Simulation summary

We ran r²SCAN on PdMgTeO6 (Pnc2, #30) and found that its ΔH_f is -1.31 eV/atom.
When VK2SbSe2S3 (Ama2, #40) is calculated with r2SCAN+rVV10, the bulk modulus is 16 GPa.
When sulvanite-type VCu3Te4 is calculated with r2SCAN+rVV10, the mean atomic volume is 25.0 A^3/atom.
We ran r²SCAN on a neutral vacant O site in ScIn2B3O9 (C2/c, #15) (under oxygen-rich conditions) and found that its formation energy E_f is 5.88 eV.
We ran r²SCAN on HfTh6CeO16 (F-43m, #216) and found that its magnetization M is 0.00 μB/atom.
When B37N35 (P3m1, #156) is calculated with r²SCAN, the theoretical density is 2.18 g/cm^3, the energy above the lowest-energy combination of other phases is 65 meV per atom and the cohesive energy is 6.79 eV/atom.
We ran r²SCAN on Hf3MgN4(0001) (P63/mmc, #194) and found that its work function is 3.69 eV.
When SnAg4YSb2Te8(21-1) (C2/m, #12) is calculated with r²SCAN, the γ_surf is 0.31 J m⁻².